Simulation summary

We ran HSE06 on Na4P2S6 (sodium hexathiohypodiphosphate) (space group C2/m) and found that its computed bandgap is 3.91 eV.
We ran isotropic Eliashberg theory in PBEsol on Rh2CuH3 (space group P-3m1) and found that its superconducting transition temperature from isotropic Eliashberg theory is 0.2 K.
We ran r2SCAN+rVV10 on Rb7Au3W2O8 (space group P-42m) and found that its mass density is 4.95 g/cc, its energy above the lowest-energy combination of other phases is 208 meV/atom and its E_coh per atom is 4.39 eV atom⁻¹.
We ran HSE06+D3 on MgZn(OH)4 (space group P-3m1) and found that its E_f is -1.54 eV atom⁻¹.